Crystal & Symmetry & System & Theory & Remark & Result \\
\hline
hexagonal La$_{2}$OsCo$_{3}$ & P6$_{3}$/mmc, No. 194 & - & GGA-PBE & - & ΔE$_{f}$ -0.05 eV atom⁻¹ \\
alpha-Ta5Si3 & I4/mcm & - & r²SCAN & - & density of states N(E) averaged over approximately E$_{F}$ ± 0.4 eV 0.340 states/eV per atom \\
monoclinic InGa$_{2}$AlO$_{6}$ & Cm, No. 8 & - & GGA-PBE & - & lattice constant a 12.59 Å; unit cell dimension b 3.130 Å; lattice constant c 5.985 Å; crystal density 5.456 g/cc; mean nearest-neighbour distance 1.902 Å; angle between the a and c axes of the conventional cell 103.3 deg \\
monoclinic Ga$_{2}$AlN$_{3}$ & C2/m, No. 12 & - & PET-OMat-S (machine-learned potential) & - & volume per atom 9.3 A^3/atom \\
orthorhombic VNbS$_{4}$ & Pmma, No. 51 & - & BLYP & doubtful: it includes the strain energy of another functional's geometry & ΔE$_{f}$ -0.74 eV atom⁻¹ \\
monoclinic BeCu$_{3}$O$_{4}$ & Cm, No. 8 & - & MACE-MPA-0 (machine-learned potential) & - & bulk elastic modulus 140 GPa \\
cubic YN (yttrium nitride) & Fm$\bar{3}$m, No. 225 & on the lattice of InN & GGA-PBE & - & mean nearest-neighbour distance 2.350 Å; ⟨d⟩ from the Y site to its 6 NNs 2.350 Å \\
tetragonal Re$_{2}$Al & I4/mmm, No. 139 & - & GGA-PBEsol & - & density of states N(E) averaged over approximately E$_{F}$ ± 0.2 eV 0.448 states/eV per atom; Fermi velocity averaged over the Fermi surface 4.915 10⁵ m/s; directionally averaged bare plasma frequency 4.890 eV; ħω_p,ab 5.128 eV; ħω_p,c 4.375 eV; bulk resistivity × MFP, directional mean 11.82 10⁻¹⁶ Ω m² \\
SiSn & P3m1 & - & GGA-PBEsol & - & density of states N(E) averaged over approximately E$_{F}$ ± 0.2 eV 0.175 states/eV per atom \\
CoAgSi2 & Pmn21 & - & GGA-PBEsol & - & volume per atom 13.7 A^3/atom \\
tetragonal ScAlAs$_{2}$ & P4/mmm, No. 123 & - & PET-OMat-S (machine-learned potential) & - & volume per atom 20.1 A^3/atom \\
tetragonal Tl$_{2}$InGaSe$_{4}$ & I$\bar{4}$2m, No. 121 & +3% uniaxial strain along [001] & SevenNet-0 (machine-learned potential) & - & volume per atom 29.2 A^3/atom \\
orthorhombic HfGeO$_{4}$ (hafnium germanate) & Cmmm, No. 65 & - & GGA-PBEsol & without LO-TO splitting & highest phonon wavenumber at q = 0 (without LO–TO splitting) 800 cm⁻¹ \\
Bi4S3Te3 & R3m & - & PBE+D3(BJ) & - & lattice constant a 4.187 Å; lattice constant c 57.64 Å; crystal density 7.484 g/cc; mean nearest-neighbour distance 2.953 Å \\
tetragonal RhCd$_{2}$ & P4/mmm, No. 123 & +1.6% biaxial strain in the (001) plane & GGA-PBEsol & - & density of states N(E) averaged over approximately E$_{F}$ ± 0.2 eV 0.403 states/eV per atom; Fermi velocity averaged over the Fermi surface 6.876 10⁵ m/s; strain-induced change in total energy 4.175 meV per atom; half-trace of the in-plane stress tensor (compression negative) 2.280 GPa \\
monoclinic Ir$_{2}$CoNiSi$_{4}$ & Pm, No. 6 & - & r²SCAN & doubtful & density of states N(E) averaged over approximately E$_{F}$ ± 0.2 eV 0.223 states/eV per atom \\